Calculated properties

Within DFT-PBE, the (11-20) surface of Cd3S2Se in P3m1 (6.4 Å film) is found to have a γ_surf of 0.34 J/m^2.

A (100)-oriented surface of Li3PSe4 (lithium tetraselenophosphate) in I-42m (film thickness 8.9 Å) was studied in DFT-PBE, where its γ_surf equals 0.36 J/m^2.

The (100) surface of Sc4AlN5 in C2/m (4.5 Å film) was studied in DFT-r2SCAN, where its γ_surf equals 3.78 J/m^2.

A (001)-oriented surface of ZrOS (zirconium oxide sulfide) in P213 (film thickness 5.7 Å) was studied in DFT-PBEsol, where its γ_surf equals 1.29 J/m^2.

the Cr3Te (110) surface in Fm-3m (film thickness 8.3 Å) was studied in MACE-MPA-0 (machine-learned potential), where its γ_surf equals 0.64 J/m^2.

the ullmannite-type PdSbSe (001) surface (film thickness 6.3 Å) was studied in DFT-PBEsol, where its γ_surf equals 0.63 J/m^2.

the Co3Al (111) surface in Pm-3m (film thickness 4.1 Å) was studied in EAM (force field), where its γ_surf equals 1.63 J/m^2.

the RhAl3 (111) surface in Pm-3m (film thickness 11.1 Å) was studied in DFT-PBEsol, where its γ_surf equals 0.82 J/m^2.

Measurements on In (I4/mmm) find a mean surface energy of 0.63 J/m² (generally measured just below melting point). Within DFT-PBE, a (111)-oriented surface of In (indium metal) in Im-3m (film thickness 8.8 Å) is found to have a γ_surf of 0.33 J/m^2.

Within PET-MAD-S 1.6 (machine-learned potential), the Sc4AlInN6 (010) surface in Pmmn (film thickness 14.2 Å) is found to have a γ_surf of 2.88 J/m^2.

Within PBE+D3(BJ), the ordered Cd0.5Hg0.5S (11-20) surface in P3m1 (film thickness 6.3 Å) is found to have a γ_surf of 0.48 J/m^2.

the Mg2CdZnO4 (11-20) surface in P3m1 (film thickness 8.4 Å) was studied in PBEsol+D3 (remark: doubtful: it includes the strain energy of another functional's geometry), where its γ_surf equals 1.41 J/m^2.

Within DFT-PBE, the ordered Sc0.5Ga0.5N (11-20) surface in P3m1 (film thickness 5.0 Å) (remark: doubtful: it includes the strain energy of another functional's geometry) is found to have a γ_surf of 1.50 J/m^2.

the In2Ga2AlP5 (010) surface in Cm (film thickness 4.0 Å) was studied in DFT-PBEsol, where its γ_surf equals 0.65 J/m^2.

the ordered Mg0.6Zn0.4O (110) surface in I4/mmm (film thickness 4.3 Å) was studied in MACE-MPA-0 (machine-learned potential), where its γ_surf equals 0.70 J/m^2.

Within PET-OMAD-S (machine-learned potential), the InAlPSb (11-20) surface in P3m1 (film thickness 4.3 Å) is found to have a γ_surf of 0.52 J/m^2.

the wurtzite indium mononitride (11-20) surface (film thickness 5.3 Å) was studied in DFT-PBEsol, where its γ_surf equals 1.49 J/m^2.

the ordered PbS0.6Se0.4 (11-20) surface in R-3m (film thickness 8.5 Å) was studied in PET-OMat-S (machine-learned potential), where its γ_surf equals 0.24 J/m^2.

the ordered CdS0.5Se0.5 (11-20) surface in R3m (film thickness 8.4 Å) was studied in DFT-PBEsol, where its γ_surf equals 0.36 J/m^2.

Within DFT-PBE, the (11-20) surface of MgScGaO4 in R3m (4.9 Å film) (remark: doubtful: it includes the strain energy of another functional's geometry) is found to have a γ_surf of 1.22 J/m^2.

In the lab, Ag (Fm-3m) shows a mean surface energy of 1.13 J/m² (solid-vapor interface). Within BLYP, the face-centered cubic metallic silver (001) surface (film thickness 12.4 Å) is found to have a γ_surf of 0.61 J/m^2.

Within r2SCAN+rVV10, a (110)-oriented surface of NbP (niobium monophosphide) in I41md (film thickness 5.9 Å) (remark: doubtful: it includes the strain energy of another functional's geometry) is found to have a γ_surf of 2.47 J/m^2.

Within PBEsol+D3(BJ), the (11-20) surface of ZnHgTe2 in R3m (11.3 Å film) (remark: doubtful: it includes the strain energy of another functional's geometry) is found to have a γ_surf of 0.49 J/m^2.

When MgO (phase not stated) is measured, the surface energy is 1.2 J/m² (single crystal, 77 K, approximate mean effective surface energy to initiate cleavage, pre-cracked and tested at -196 C, double-cantilever beam cleavage). the wurtzite magnesium monoxide (10-10) surface in P63mc (film thickness 11.4 Å) was studied in DFT (LDA) (remark: doubtful: it includes the strain energy of another functional's geometry), where its γ_surf equals 1.49 J/m^2.

the MgCd2HgSe4 (010) surface in Cm (film thickness 10.7 Å) was studied in AM05, where its γ_surf equals 0.32 J/m^2.

Within MACE-MPA-0 (machine-learned potential), the TiWO5 (100) surface in Pmn21 (film thickness 7.6 Å) is found to have a γ_surf of 0.48 J/m^2.

The (001) surface of V2WGe6 in C222 (19.9 Å film) was studied in DFT (LDA) (remark: doubtful: it includes the strain energy of another functional's geometry), where its γ_surf equals 1.74 J/m^2.

A (001)-oriented surface of MnMoO4 (manganese(II) molybdate) in P2/c (film thickness 4.7 Å) was studied in DFT (LDA) (remark: not the ground state), where its γ_surf equals 1.32 J/m^2.

The (010) surface of In2SbBi in P21/m (9.7 Å film) was studied in DFT-PBEsol, where its γ_surf equals 0.50 J/m^2.

Within DFT-r2SCAN, the (11-20) surface of MgSiN2 in P3m1 (9.3 Å film) (remark: doubtful: it includes the strain energy of another functional's geometry) is found to have a γ_surf of 0.99 J/m^2.

Within revPBE, the MgCdZnTe3 (10-10) surface in P63mc (film thickness 11.6 Å) (remark: doubtful: it includes the strain energy of another functional's geometry) is found to have a γ_surf of 0.19 J/m^2.

Within PET-OMat-S (machine-learned potential), the Al2InGaTe3Se (010) surface in Immm (film thickness 11.7 Å) is found to have a γ_surf of 0.12 J/m^2.